At the DFT-LDA level, a (10-10) film of AlGaInAs3 (≈7-Å-thick layer with the outermost As substituted by Sb, indices in the ordered crystal's lattice basis) shows an IP of 4.12 eV.